[HSE06@PBE] Ga2AlPAs2(010) (Imm2, no. 44), 18.0 Å film: E_vac − E_VBM = 5.5 eV
[PBE+D3(BJ)] MoSSe (P6_3mc, no. 186), free-standing 2D crystal, 3 layers (remark: doubtful): E_vac − E_VBM = 3.8 eV
[GGA-PBE] In5P3As2(010) (Cm, no. 8), 6.4 Å film: E_vac − E_VBM = 5.1 eV
[rVV10] PbO (P4/nmm, no. 129), free-standing 2D crystal, 1 layer: E_vac − E_VBM = 4.7 eV
[HSE06@PBE] anti-CdCl2-type Cs2O(11-20) (R-3m, no. 166), 4.1 Å film: E_vac − E_VBM = 3.1 eV
[r2SCAN+D3(BJ)] tetragonal MgH2(100), 13.5 Å film: E_vac − E_VBM = 6.4 eV
[GGA-PBE] chalcopyrite ZnGeP2(110) (I-42d, no. 122), 7.7 Å film: E_vac − E_VBM = 5.3 eV
[r²SCAN] t-ZrO2(100), 16.3 Å film: E_vac − E_VBM = 5.8 eV
[HSE06@PBE] SiMoN2H4 (Amm2, no. 38), free-standing 2D crystal, 2 layers: E_vac − E_VBM = 6.9 eV
[GGA-PBE] YScIn2N4 (Cm), (010) surface, 8.3 Å film: E_vac − E_VBM = 3.9 eV
[HSE06@PBE] Ca2SeTe (R3m), (11-20) surface, 4.7 Å film: E_vac − E_VBM = 5.9 eV
[HSE03] Sn3SeS2O3, free-standing 2D crystal (remark: doubtful): E_vac − E_VBM = 6.8 eV
[PBE+D3(BJ)] BiTeCl (P6_3mc, no. 186), free-standing 2D crystal, 1 layer (remark: doubtful): E_vac − E_VBM = 6.8 eV
[r²SCAN] SnSi3(11-20) (P3m1, no. 156), 6.0 Å film, hydrogen-capped: E_vac − E_VBM = 5.3 eV
[r²SCAN] cubic BaF2(111) (Fm-3m, no. 225), 14.5 Å film: E_vac − E_VBM = 7.6 eV
[rVV10] α-SnO, free-standing 2D crystal, 2 layers: E_vac − E_VBM = 4.7 eV; vs experimental value: SnO (P4/nmm): ionisation energy 4.65 eV (film, p-type, measured in air, photoelectron spectroscopy in air)